First-principles data

Compound, Case, Method, Remark, Result
Pt(111)/a-HfO2/Pt(111), Pt atom (bonded to 1 O at 2.03 Å and 9 Pt at 2.70 to 3.00 Å; in the electrode's outer plane) in a stack, PBEsol ΔSCF on r2SCAN geometries, "atoms' shifts narrowly missed their lab check; one small model of the interface; the stack has a lower, rebuilt form", "Pt 4f binding energy shift relative to the average peak position in the electrode interior 0.32 eV; platinum 4f binding energy shift excluding final-state screening, measured from the average line inside the electrode 0.18 eV; screening part of the Pt 4f XPS chemical shift, measured from the mean peak position inside the electrode 0.14 eV"
Si dangling bond (backed by three N) with added Cl near the interface of SiO2 on Si3N4, 6.8 Å into the amorphous Si3N4 from interface 1, r2SCAN, "one site in one model; the site was built around H, so may be tight; a lower structure may be missing; not checked against measurements", "energy change on passivation, atoms exchanged with Cl2 molecules, Fermi level at midgap of amorphous Si3N4 (negative if exothermic) -1.30 eV; passivation reaction energy with HCl as source and 1/2 H2 as by-product, E_F at mid-gap of amorphous Si3N4 (negative if exothermic) -0.33 eV"
vacant O site near the boundary between non-crystalline HfO2 and non-crystalline InGa3Zn2O8, "0.7 Å into the amorphous InGa3Zn2O8 from interface 2, total charge +2, reaction: H in the O vacancy + H on a nearby anion → the vacancy + H2", HSE06, one path at one site in one model; not checked against measurements, "E_a,rev 0.17 eV"
CH2CHCHCH2* + O* → CH2CHCCH2* + OH* on Ru(10-15), -, rev-vdW-DF2, not checked against measurements, reaction energy with each species adsorbed separately 0.66 eV